Simulation summary

crystal; system; method; remark; kinetic isotope effect on the reverse rate, hydrogen over deuterium (at 125 °C); kinetic isotope effect on the reverse rate, hydrogen over deuterium (at 400 °C)
a Si dangling bond (backed by one Ge, one O and one Si) near the interface of SiO2 on Si0.5Ge0.5(001) strained to Si; 0.7 Å into the Si0.5Ge0.5 from interface 2, total charge 0, reaction: Si-H + H′2 → Si-H′ + HH′; r²SCAN + harmonic transition-state theory; "one path at one site in one model; the products have a lower arrangement; only H's modes are counted; no tunnelling; the same calculation in HSE06 missed its lab check"; 2.4; 2.1
an O vacancy near the interface of Al2SiO5 on GaN(0001); 2.4 Å into the amorphous Al2SiO5 from interface 1, the Ga face, (0001), of GaN against Al2SiO5, total charge 0, reaction: Si-Si + H2 → Si-H + H-Si; r²SCAN + harmonic transition-state theory; "one path at one site in one model; only H's modes are counted; no tunnelling; not checked against measurements"; 4.2; 2.4